## near-interface H interstitial in nitrided SiO₂/4H-SiC on the polar faces, 1.0 Å into the 4H-SiC from interface 1, the Si face, (0001), of 4H-SiC against nitrided SiO2, bonded to 1 C + 1 Si at charge +1, bonded to 2 Si at charge -1
HSE06 results
remark: one site in one model; a metastable level; this method missed its lab check
thermodynamic charge-state transition energy (+1/0) measured from the valence band top of 4H-SiC: 2.22 eV
thermodynamic charge-transition level ε(+1/0) below the conduction-band minimum of 4H-SiC: 0.91 eV
(+1/0) charge transition level above the VBM of amorphous SiO₂: 4.77 eV
trap depth below the conduction band of amorphous SiO₂, +1/0 transition: 2.70 eV

## O vacancy near the Al₂O₃/4H-SiC(0001) interface, Al₂O₃/4H-SiC interface #1 (Si-face, (0001)), 2.9 Å on the amorphous Al₂O₃ side, bonded to 3 Al
HISS results
remark: one site in one model; includes a wider rearrangement of the stack; not converged with the cell's size; a lower structure may be missing; the same calculation in HSE06 missed its lab check
thermodynamic charge-state transition energy (+2/0) measured from the valence band top of 4H-SiC: 2.27 eV